Ba2SiSe5 (space group #8) by optB88-vdW → formation energy -1.25 eV/atom
AlBP2 (space group #31) by AM05 → formation energy -0.25 eV/atom
GaTaTiC (space group #164), under biaxial strain of -1.5% in the (0001) plane by HSE06 → lowest optical phonon at the zone centre (negative if imaginary) 79.93 cm⁻¹
HOF (space group #19), at p = 2 GPa by r2SCAN+D3(BJ) → lowest optical phonon at the zone centre (negative if imaginary) 97.84 cm⁻¹
Ga2MnS2Se2 (space group #1) by PBEsol+DMFT → largest lasting moment of a d shell in the paramagnet 4.798 μB, largest instantaneous moment of a d shell 4.819 μB
CrCo3 (space group Pm-3m) by r2SCAN → net magnetic moment 1.23 μB/atom
Nb3TaAsSb3 (space group #25) by LAK → theoretical band gap 0.00 eV
L12 PtNi3 (space group Pm-3m), -2% biaxial strain in the (110) plane by r2SCAN+SOC → net magnetic moment 0.68 μB/atom; vs experimental value: unstrained PtNi3 (Cu3Au type, Pm-3m): saturation moment per atom = 0.415 μB (0 K, ordered state)
In3Lu6PN2 (space group #12) by LDA (remark: doubtful: it includes the strain energy of another functional's geometry) → formation energy -1.14 eV/atom
Au2Ca2PSb (space group #156), at p = 1 GPa by MS2 → density of states within about 0.2 eV of the Fermi level 0.157 states/eV per atom
Sn3Bi2Se6 (space group P-31m) by PBEsol → formation energy -0.35 eV/atom
Sb4AlP4As (space group #119) by r2SCAN+rVV10 → volume 26.4 Å³/atom